{"formula": "K2PdF4", "sg": "P4/mmm", "xc": "PBEsol", "calculated widest gap near the Fermi level [eV]": 1.777, "calculated gap between filled and empty levels [eV]": 1.429}
{"formula": "cubic indium arsenide", "sg": "F-43m", "case": "Na-on-In substitution, site fraction 1/16", "lab value": "undoped InAs (cubic, F-43m): band gap = 0.36 eV (300 K)", "xc": "HSE06", "calculated widest gap near the Fermi level [eV]": 0.375, "calculated gap between filled and empty levels [eV]": 0.000}